Simulation summary

r2SCAN+rVV10 gives Hf0.5Zr0.5O2, tetragonal, S.G. P42/nmc, cation sites 3.12% Sr and 6.25% Ta (no applied stress, one SQS realization with cell contents Zr15Hf14Ta2SrO64) (remark: the tetragonal cell is distorted, and is tetragonal only on average) a volume per cation site of 33.61 Å^3.